First-principles data

We ran HSE on O on N's site with added H near the interface of Al2O3 on GaN(0001) (6.2 Å into the GaN from interface 2, the N face, (000-1), of GaN against Al2O3) (remark: one site in one model; not checked against measurements) and found that its hydrogen binding energy (positive when bound, relative to the free atom) for a charge-conserving reaction at q = +1 is -0.65 eV. We ran r²SCAN on a Si dangling bond (backed by two C and one O) with added H near the interface of SiO2 on 3C-SiC(001) (0.7 Å into the 3C-SiC from interface 1) (remark: one site in one model; a lower structure may be missing; the same calculation in HSE06 missed its lab check) and found that its hydrogen binding energy (positive when bound, relative to the free atom) for a charge-conserving reaction at q = 0 is 3.78 eV, its binding energy (positive if bound) relative to a free H atom (Fermi level at the VBM of 3C-SiC) is 2.80 eV, its binding energy (positive if bound) relative to a free H atom (Fermi level at mid-gap of 3C-SiC) is 3.65 eV and its binding energy (positive if bound) relative to a free H atom (Fermi level at the CBM of 3C-SiC) is 3.78 eV. We ran HSE on O-deficient site (V_O) with added H close to the a-SiO2/a-InGaZnO4 interface (3.1 Å into the a-InGaZnO4 from interface 2) (remark: one site in one model; a lower structure may be missing; the passivant doesn't stay bonded at the defect; its depth differs with its charge; not checked against measurements) and found that its hydrogen binding energy (positive when bound, relative to the free atom) for a charge-conserving reaction at q = +2 is 2.57 eV. We ran r²SCAN on the H-decorated V_N near the interface between Si3N4 and the polar GaN surfaces (Si3N4/GaN interface 1, gallium-polar (0001) orientation of the GaN, 1.4 Å into the GaN) (remark: one site in one model; the defect moves or rebonds away from this site; the passivant doesn't stay bonded at the defect; its depth differs with its charge; not checked against measurements) and found that its hydrogen binding energy (positive when bound, relative to the free atom) for a charge-conserving reaction at q = -1 is 2.21 eV and its energy cost of removing the bound H as a free atom with E_F at the conduction band edge of GaN is 2.54 eV.